DFT results

crystal  space group  case  method  remark  result
formation of [Sn(C3H4N2)(H2O)3]²⁺ from [Sn(H2O)5]²⁺ and C3H4N2 with release of 2 H2O in aqueous solution  -  ligand, in any protonation state: pyrazole  ωB97M-V/SMD//B3LYP-D4 with no outer waters  this method missed its lab check; the method's mean absolute error on like measurements is 8.1 log units  log10 of the binding constant at 25 °C 2.0; standard Gibbs energy of reaction at 25 °C -11.2 kJ/mol
amorphous multicomponent oxide with In, Ga and Zn cations in a mole ratio of 1:2:1  -  Ga atom (bonded to 5 O; 3.94 Å from the defect) at interstitial H (charge -1; as H on metal; nearest metals Zn at 1.7 Å, In at 2.0 Å, In at 2.6 Å, Zn at 3.0 Å and Ga at 3.1 Å)  r²SCAN  such values missed their lab check; a learned potential made the glass; usually not the lowest form at this charge  quadrupole coupling C_Q of ⁷¹Ga -24.6 MHz; field-gradient asymmetry η 0.68
cubic scandium(III) oxide  -  copper-for-scandium substitution (Cu_Sc), Wyckoff 8a site, 6-fold coordinated by O, mean neighbour distance 2.12 Å  DD-RSH-CAM  this method missed its lab check on levels  emission width at 300 K (electron capture at charge 0) 0.81 eV
bare W(110)  -  reaction [C2H3O2]* + HfCp2Cl2 → Cl* + [C2H3O2]Hf(C5H5)2Cl* (HfCp2Cl2 = dichlorobis(cyclopentadienyl)hafnium) at a full inhibitor layer of acetic acid (bound by AcOH → C2H3O2* + ½ H2; 7.4 per nm²), 1.48 nm² cell  optB88-vdW//r²SCAN+rVV10  not checked against measurements; from a constrained structure, not a true saddle  transition-state energy (relative to the separated reactants) 4.88 eV; activation barrier (from the adsorbed state) 5.54 eV
aqueous cleavage of the Si-O bond of Si(OSi(OH)3)F2-OSi(OH)3 (a cluster model of SiO2) by water  -  associative route in pure H₂O, 3 explicit waters in addition to the reactants  B3LYP-D4/C-PCM  this method missed its lab check  Gibbs energy rise at 25 °C (between the two points that set ωB97M-V's barrier) 29.7 kJ/mol
Ruddlesden-Popper Sr3Ti2O7 supercell (2 f.u.) containing 2 K on the Sr sublattice and 2 Ta on the Ti sublattice  -  lowest arrangement found, stress-free, space group C2, the ideal Ruddlesden-Popper cell's axes a ≤ b  PBEsol  the same calculation in r2SCAN+rVV10 missed its lab check; the cell is polar, so this may be a frozen ferroelectric's response  soft-mode frequency along a 29 cm-1; soft-mode frequency along b 29 cm-1; soft-mode frequency along c 152 cm-1; soft-mode share of the ionic permittivity along a 0.25; soft-mode share of the ionic permittivity along b 0.21; soft-mode share of the ionic permittivity along c 0.16
zinc-blende CdS  F-43m  interstitial Al  HSE06  this charge state isn't settled  distance from the Al atom to its nearest neighbour, S (charge +3) 2.28 Å
low-density amorphous InGaZnO4 (5.53 g/cm³)  -  O atom (bonded to 2 Ga and 1 Zn at 1.87 to 2.03 Å), melt-quench model no. 3, without defects  r²SCAN with semicore states  such values missed their lab check; a learned potential made the glass  quadrupole coupling C_Q of ¹⁷O 4.40 MHz
silicon (100) (clean p(2×2) asymmetric-dimer starting surface, HF uptake 1.7 nm⁻²)  -  recoil ejection of F from the surface, one trajectory with 6.825 eV imparted along the outward normal to the topmost atom, F, held to the surface by 1 F-Si bond, 1.18 nm² surface cell at 0 K  r²SCAN molecular dynamics  -  magnetic moment within the F's atomic spheres (at 6.76 fs) 0.00 μB; magnetic moment within the F's atomic spheres (at 14.83 fs) 0.00 μB; magnetic moment within the F's atomic spheres (at 23.83 fs) 0.00 μB; magnetic moment within the F's atomic spheres (at 35.83 fs) 0.44 μB; magnetic moment within the F's atomic spheres (at 49.33 fs) 0.49 μB
thermal ALD of Al3Ti on its own Al-terminated (110) face with the titanium precursor Ti(N(CH3)2)4 followed by the co-reactants AlCl3 and then H2  -  doses: 10 Pa for 2 s then 100 Pa for 10 s then 100 Pa for 10 s, with 5 s purges  a mean-field microkinetic model on rev-vdW-DF2 (worse than guessing on published processes)  this model missed its lab check; the model has no sink for the precursor's carbon, so any that stays limits growth; saturation is unsure, as dense layers rebuild the surface; etching, with solid TiC favoured; that may be false, as this functional puts deposition too far uphill  net Al growth per cycle (300 °C) -1.8 atoms/nm²; net Ti growth per cycle (300 °C) -0.58 atoms/nm²
In2O3 (bixbyite), (111) surface, no adsorbates  -  ligand transfer O* + NbF5 → O-NbF4* + F*, which hands F to a top In atom (originally bonded to 5 O), simulation cell with a 1.78 nm² cross-section parallel to the surface  transition-state theory on RPBE//r²SCAN+rVV10  not checked against measurements; a higher saddle may lie on the way  log10 of the rate constant of crossing the barrier in s⁻¹ (from the adsorbed state, 150 °C) 1.4; log10 of the rate constant of crossing the barrier in s⁻¹ (from the adsorbed state, 250 °C) 3.6; log10 of the rate constant of crossing the barrier in s⁻¹ (from the adsorbed state, 350 °C) 5.0
amorphous multicomponent oxide with In, Ga and Zn cations in a mole ratio of 1:1:4  -  O atom (of a hydroxyl; neighbours Zn at 1.98 Å (which has 4 O), In at 2.06 Å (5 O); H at 0.985 Å; 0.99 Å from the defect) at interstitial H (charge +1; as a hydroxyl; nearest metals Zn at 2.3 Å, Ga at 2.5 Å, Zn at 2.5 Å, In at 2.6 Å and Zn at 2.9 Å), convolved with a 1 eV broadening function, energies calibrated on the observed peak of ZnO  r²SCAN with a full core hole  such values missed their lab check; a learned potential made the glass; includes a lasting rearrangement of the glass  onset of the O K-edge absorption (where the cross-section reaches 0.25 Mb) 532.86 eV; centroid of the O K-edge absorption (over 528 to 548 eV) 539.42 eV; peak energy of the O K-edge absorption (1st of 2 peaks) 535.5 eV; peak energy of the O K-edge absorption (2nd of 2 peaks) 539.7 eV
TiSi2  Fddd  Hf migration by the vacancy mechanism, on Ti's site, paired with a vacancy of Ti, axes a < b < c  PBEsol on r²SCAN geometries  the same calculation in r2SCAN missed its lab check; an upper bound  activation energy of diffusion at a fixed vacancy concentration 3.93 eV
single Ti atom on unsupported monolayer hexagonal BN with one B vacancy at 2% equibiaxial tensile strain  -  TS for passing through the sheet  r²SCAN+rVV10  -  distance from the sheet's mid-plane 0.05 Å; Bader charge of Ti 1.68 e; Hirshfeld moment of Ti 0.88 μB; net spin moment 1 μB; shortest Ti-N distance 1.82 Å; deformation energy of the sheet 0.83 eV
amorphous-phase Ga2O3  -  Ga atom (bonded to 4 O; 3.43 Å from the defect) at interstitial H (charge +1; as a hydroxyl; nearest metals Ga at 2.5 Å, Ga at 2.6 Å, Ga at 2.9 Å, Ga at 3.0 Å and Ga at 3.3 Å)  LAK on r²SCAN geometries  such values missed their lab check; a learned potential made the glass  quadrupole coupling C_Q of ⁷¹Ga -12.4 MHz
CeO2  Fm-3m  fluorite-type structure, in shear on (111) along [11-2], other stresses relaxed  RPBE  past the first instability in r2SCAN  true shear stress (at 21% shear strain) 9.96 GPa; true shear stress (at 24.5% shear strain) 9.76 GPa; true shear stress (at 28% shear strain) 7.52 GPa
ZrSi in amorphous form  -  melt-quench model  PBEsol  a learned potential made the glass  typical distance from Si to the nearest Si 2.45 Å; typical distance from Si to the nearest Zr 2.66 Å; typical distance from Zr to the nearest Zr 3.10 Å
tetragonal hafnium dioxide  -  gadolinium-for-hafnium substitution (Gd_Hf), Δμi = 0 for all elements, relative to the elemental phases  HSE06  a hybrid suits this metal reservoir poorly; the guest's 4f shell is frozen; not checked against measurements  formation energy with Fermi level in mid gap 0.77 eV; most stable charge with Fermi level in mid gap -1 e; formation energy with Fermi level at valence band top (charge -1) 3.93 eV
aqueous conversion of [In(C2H3N3)(OH)(H2O)4]²⁺ (octahedral, singlet, ligand bound by 1 ring N, protonated at ring N) to [In(C2H2N3)(H2O)6]²⁺ (pentagonal bipyramidal, singlet, ligand bound by 1 ring N)  -  balanced by liquid water; ligand, in any protonation state: 1,2,3-triazole  LC-ωPBE-D3(BJ)/SMD//B3LYP-D4 with no outer waters  not checked against measurements  standard Gibbs energy change at 25 °C 36.2 kJ/mol
amorphous SiO2 with 4.1 OH per nm²  -  surface O atom (bonded to Si, and to B of the adsorbate; 0.5 Å below the adsorbate-free surface's top heavy atom; one of 3 alike) beside the adsorbed product of the step O-H* + (O)2BCl* → (O)3B* + HCl (earlier: BCl3 binds at O-H and loses Cl as HCl, then the grafted group loses Cl as HCl to another O-H), coverage 0.69 per nm²  PBEsol ΔSCF on r²SCAN+rVV10 geometries  its lab check passed, but had no case like this; one small patch, and a learned potential made the glass; the surface is metastable, as it has a lower form; the product may have lower forms  core-level O 1s binding energy (from the vacuum level of the adsorbate-free surface, calibrated to one measured line) 538.24 eV; core-level O 1s binding-energy shift (relative to the substrate's own line) 0.07 eV
SiH3I adsorbed on Si-terminated Mo3Si(110)  -  -  detailed balance with unit sticking on RPBE//rev-vdW-DF2  the same calculation in rev-vdW-DF2 missed its lab check on binding energies; some starts fell apart, so it may be short-lived  log10 of the desorption rate constant in s⁻¹ (200 °C) 7.4; log10 of the desorption rate constant in s⁻¹ (300 °C) 9.0; log10 of the desorption rate constant in s⁻¹ (400 °C) 10.2
copper  Fm-3m, No. 225  C-H pair (interstitial C and interstitial H), supercell: 108 sites, separation: 5.08 Å, shared host neighbors: none, Cu neighbors: 6 for C, 6 for H  PBEsol on rescaled r²SCAN geometries  not checked against measurements  binding energy (positive if they attract) -0.003 eV
wurtzite aluminium nitride  P63mc, No. 186  oxygen-for-nitrogen substitution (O_N), +1 charge state, excluding phonon scattering by free carriers, isotropic average  PBEsol (partly with r²SCAN force constants) + T-matrix and Boltzmann transport  the same calculation in r2SCAN missed its lab check on dopants that give free carriers; the defect's scattering is probably a little low  threshold defect concentration (lowering the lattice thermal conductivity at 300 K by 10%) 7e+19 cm⁻³
amorphous Si3N4 film surface with NH2 and NH site densities of 4.3 and 4.3 nm⁻², respectively  -  reaction N-H* + Ru(EtCp)2 → N-Ru(EtCp)* + EtCpH (Ru(EtCp)2 = bis(ethylcyclopentadienyl)ruthenium) at a full inhibitor layer of butanoic acid (bound by nPrCOOH + NH2* → C4H7O2* + NH3; 4.3 per nm²), less one molecule per cell,, cell footprint 1.16 nm²  r²SCAN+rVV10  not checked against measurements; an unconfirmed saddle; its edge-sharing tetrahedra may be unusually reactive; one patch of a glass that a learned potential made; the slab has a lower form  transition-state energy (relative to the separated reactants) 3.26 eV; activation barrier (from the adsorbed state) 4.05 eV; shift of the transition-state energy by the inhibitor (inhibited less uninhibited surface, each at its best site) 1.65 eV
splitting of adsorbed H2 into 2 adsorbed hydrogen atoms on the ruthenium (0001) surface carrying 5.9 C2H5 species per square nanometer  -  1.02 nm² of surface per periodic cell  RPBE//rev-vdW-DF2  a stray imaginary mode, so a lower structure may lie near; an adsorbed state may be short-lived; getting through the layer probably has a higher barrier; no saddle, as the path falls straight to the products  energy of the proposed path's top above the adsorbed reactant 0.15 eV
amorphous Ga-Zn oxide (Ga:Zn = 5:1)  -  Ga atom (neighbours O at 1.84, 1.87, 1.91, 1.97 and 2.08 Å; nearest metal Ga at 2.89 Å; 4.48 Å from the defect) at an O vacancy (charge +1; the missing O was bonded to 1 Ga and 2 Zn; nearest metals Ga at 1.9 Å, Zn at 2.3 Å, Zn at 2.5 Å, Ga at 3.3 Å and Ga at 3.5 Å)  HSE06 on r²SCAN geometries  a learned potential made the glass; this form is never the stable one in HSE06  net s spin on the atom (in its PAW sphere) 0.002 electrons; net p spin on the atom (in its PAW sphere) 0.002 electrons; net d spin on the atom (in its PAW sphere) 0.001 electrons
CH2CH adsorbed on Al-terminated Al3Ta(110)  -  -  RPBE//rev-vdW-DF2  the same calculation in rev-vdW-DF2 missed its lab check  formation energy (against CH4(g) and H2(g)) 2.72 eV
Ba-doped polar orthorhombic Hf0.5Zr0.5O2 (Pca2₁) with Ba on 3.12% of cation sites and charge-compensating vacancies on 1.56% of O sites  -  (111) film, +1% biaxial strain, Zr16Hf15BaO63 SQS cell, single domain, axis 1 = long axis, axis 3 ∥ P (fluorite reference)  r²SCAN+rVV10  not checked against measurements  piezoelectric constant d33,f of a clamped film (along its normal) -2.22 pm/V
(110) ZnF2  -  reaction Zn(C2H5)2* → Zn vacancy + Zn(C2H5)2(g) at a top Zn atom (originally bonded to 5 F), simulation cell with a 1.65 nm² cross-section parallel to the surface  rev-vdW-DF2//r²SCAN+rVV10  not checked against measurements; a state may be metastable  desorption energy of the etch product 0.45 eV
BH adsorbed on Co(0001)  -  -  rev-vdW-DF2  -  net Bader charge on the adsorbate -0.08 e; work function change on adsorption (one adsorbate per 0.85 nm²) 0.07 eV; highest harmonic wavenumber of the adsorbate 2527 cm-1
wurtzite GaN  P63mc  B on Ga's site next to F on N's site, charge +2  r²SCAN  such values missed their lab check  initial-state N 1s binding-energy shift from the perfect crystal (mean over 3 atoms 2.1 Å from the defect's centre) 1.18 eV; initial-state N 1s binding-energy shift from the perfect crystal (one atom 3.3 Å from the defect's centre) 0.95 eV; initial-state N 1s binding-energy shift from the perfect crystal (mean over 2 atoms 3.9 Å from the defect's centre) 0.82 eV; initial-state N 1s binding-energy shift from the perfect crystal (mean over 2 atoms 4.2 Å from the defect's centre) 0.80 eV
gaseous Ta(NtBu)(OEt)3  -  -  PBE0-D3(BJ)  -  Ta-N distance (centre to ligand) 1.767 Å; Ta-O distance (centre to ligand) 1.898 Å; intrinsic atomic orbital charge on the central Ta 1.60 e; Bader charge on the central Ta 2.75 e